{"formula": "Ba4SeS3", "sg": "Cmmm", "xc": "r2SCAN+rVV10 shifted to the HSE06 gap", "static refractive index n(0)": 2.13, "high-frequency dielectric constant": 4.52, "real part of the complex refractive index at 589 nm": 2.23, "Δn(λ → ∞)": 0.001, "birefringence at a wavelength of 589 nm": 0.001, "reciprocal dispersive power": 13}
{"formula": "triclinic MgGaAlTe3Se", "sg": "P1, no. 1", "xc": "r2SCAN+rVV10 shifted to the HSE06 gap", "static refractive index n(0)": 2.60, "high-frequency dielectric constant": 6.78, "real part of the complex refractive index at 589 nm": 2.85, "Δn(λ → ∞)": 0.053, "birefringence at a wavelength of 589 nm": 0.106, "direct absorption edge (α = 1 μm⁻¹) [eV]": 2.67}
{"formula": "monoclinic Pr2(CN2)3", "sg": "C2/m, no. 12", "xc": "r2SCAN shifted to the HSE06 gap", "static refractive index n(0)": 2.06, "high-frequency dielectric constant": 4.24, "real part of the complex refractive index at 589 nm": 2.13, "Δn(λ → ∞)": 0.722, "birefringence at a wavelength of 589 nm": 0.812, "reciprocal dispersive power": 21}
{"formula": "K3InSb2", "sg": "Ibam", "xc": "r2SCAN+rVV10 shifted to the HSE06 gap", "static refractive index n(0)": 2.76, "high-frequency dielectric constant": 7.60, "real part of the complex refractive index at 589 nm": 3.19, "Δn(λ → ∞)": 0.169, "birefringence at a wavelength of 589 nm": 0.530, "direct absorption edge (α = 1 μm⁻¹) [eV]": 1.51}
{"formula": "trigonal CsGa(SeO4)2", "sg": "P-3, no. 147", "xc": "r2SCAN shifted to the HSE06 gap", "static refractive index n(0)": 1.68, "high-frequency dielectric constant": 2.82, "real part of the complex refractive index at 589 nm": 1.70, "Δn(λ → ∞)": 0.010, "birefringence at a wavelength of 589 nm": 0.011, "reciprocal dispersive power": 51}
{"formula": "orthorhombic Ba2Ge", "sg": "Pnma, no. 62", "xc": "r2SCAN shifted to the HSE06 gap", "static refractive index n(0)": 4.11, "high-frequency dielectric constant": 16.9, "real part of the complex refractive index at 589 nm": 3.46, "Δn(λ → ∞)": 0.105, "birefringence at a wavelength of 589 nm": 0.229, "direct absorption edge (α = 1 μm⁻¹) [eV]": 0.39}
{"formula": "orthorhombic rubidium magnesium phosphate", "sg": "Pnma, no. 62", "xc": "r2SCAN shifted to the HSE06 gap", "static refractive index n(0)": 1.50, "high-frequency dielectric constant": 2.26, "real part of the complex refractive index at 589 nm": 1.51, "Δn(λ → ∞)": 0.006, "birefringence at a wavelength of 589 nm": 0.006, "reciprocal dispersive power": 76}
{"formula": "monoclinic Cs2TlYBr6", "sg": "P2_1/c, no. 14", "xc": "r2SCAN shifted to the HSE06 gap+SOC", "static refractive index n(0)": 1.83, "high-frequency dielectric constant": 3.34, "real part of the complex refractive index at 589 nm": 1.88, "Δn(λ → ∞)": 0.019, "birefringence at a wavelength of 589 nm": 0.021, "reciprocal dispersive power": 22}
{"formula": "orthorhombic Cs2RbCaF5", "sg": "Immm, no. 71", "xc": "r2SCAN shifted to the HSE06 gap", "static refractive index n(0)": 1.48, "high-frequency dielectric constant": 2.18, "real part of the complex refractive index at 589 nm": 1.48, "Δn(λ → ∞)": 0.007, "birefringence at a wavelength of 589 nm": 0.008, "reciprocal dispersive power": 82}
{"formula": "triclinic cyclopentadienylzirconium tribromide", "sg": "P-1, no. 2", "xc": "r2SCAN+rVV10 shifted to the HSE06 gap", "static refractive index n(0)": 2.00, "high-frequency dielectric constant": 3.99, "real part of the complex refractive index at 589 nm": 2.07, "Δn(λ → ∞)": 0.051, "birefringence at a wavelength of 589 nm": 0.064, "reciprocal dispersive power": 18}
{"formula": "monoclinic Cs2AgPuI6", "sg": "C2/m, no. 12", "xc": "r2SCAN+rVV10 shifted to the HSE06 gap", "static refractive index n(0)": 1.95, "high-frequency dielectric constant": 3.80, "real part of the complex refractive index at 589 nm": 2.01, "Δn(λ → ∞)": 0.005, "birefringence at a wavelength of 589 nm": 0.008, "direct absorption edge (α = 1 μm⁻¹) [eV]": 2.83}
{"formula": "Pr2Sn2O7", "sg": "Fd-3m", "xc": "r2SCAN shifted to the HSE06 gap", "remark": "4f levels left out", "static refractive index n(0)": 1.98, "high-frequency dielectric constant": 3.91, "real part of the complex refractive index at 589 nm": 2.01, "reciprocal dispersive power": 38, "direct absorption edge (α = 1 μm⁻¹) [eV]": 4.90, "theoretical absorption onset relative to the band gap [eV]": 0.51}